Calculated properties

Formula & Space group & System & Functional & Calculated band gap [eV] & measured \\
\hline
Ge₃Si₄C₃ & R3m, rhombohedral & at p = 1.5 GPa & GFN1-xTB (tight binding) & 0.00 & - \\
CrPt₂Cd & P4/mmm, tetragonal & - & TASK & 0.00 & - \\
Zr2MoAg & P4/mmm & - & HSE06 hybrid DFT & 0.00 & - \\
Sr₂Ca₂AsBiO & I4mm, tetragonal & +3% (110) biaxial strain, out-of-plane dimension fixed & r2SCAN meta-GGA & 1.37 & - \\
As4Se3 & R-3m & - & HSE06+D3(BJ) & 0.00 & - \\
calcium metagermanate wollastonite & P-1, triclinic & (001)-plane biaxial strain: +0.8% & DFT-LDA & 3.41 & - \\
TiWCSi & R3m & on the lattice of ZrWCSi & r2SCAN meta-GGA & 0.00 & - \\
chalcopyrite silver indium disulfide & - & under uniaxial strain of -1.5% in the [110] direction & DFT (PBEsol) & 0.27 & unstrained AgInS2 (chalcopyrite, I-42d): band gap 1.9 eV (298 K, low-temperature form) \\
Rh₄Co₆NiRu & P-1, triclinic & - & HSE06 hybrid DFT & 0.00 & - \\
CsRbZnFeH₆ & P3m1, trigonal & - & HSE06 hybrid DFT & 3.78 & - \\
GeSiO₄ & I4₁md, tetragonal & (001)-plane biaxial strain: +1.5% & HSE06 hybrid DFT & 5.11 & - \\
K₃Na₂Br₅ & I4/mmm, tetragonal & - & r2SCAN meta-GGA & 4.81 & - \\
Hg₂InAlCl₄ & Cm, monoclinic & - & DD-r2SCANH & 1.76 & - \\
HfMnIrGe & F-43m, cubic & using the TiMnIrGe cell parameters & LDA (VWN) & 0.33 & - \\
GeBiSbS₄ & - & sheet & HSE06 hybrid DFT & 0.53 & - \\
Ba₂AgCd₄Al₃ & P-4m2, tetragonal & - & DFT (PBEsol) & 0.00 & - \\
Mn2CoSn3 & Cmmm & - & PBEsol+SOC & 0.00 & - \\
La₆MoO₁₂ & R-3, rhombohedral & - & r2SCAN meta-GGA & 2.78 & - \\
SrCu₂SiS₄ & P-42c, tetragonal & - & DFT (PBEsol) & 0.74 & SrCu2SiS4 (trigonal): band gap 3.4 eV \\
Sc₂CrNi₉ & P4/mmm, tetragonal & uniaxial [001] strain of +1.5%, laterally clamped & DFT (PBEsol) & 0.00 & - \\
MgZnSe₂ & P3m1, trigonal & under uniaxial strain of +4.5% in the [0001] direction & DFT (PBEsol) & 1.38 & - \\
BaMnSb₂ & P4/nmm, tetragonal & using the SrMnSb₂ cell parameters & DFT (PBEsol) & 0.00 & - \\
V₃Mo₁₃ & Amm2, orthorhombic & - & HSE06 hybrid DFT & 0.00 & - \\
Co₃Si & Pm-3m, cubic & - & PBEsol+DMFT & 0.00 & Co3Si (phase not stated): band gap 0 eV (metallic, no gap) \\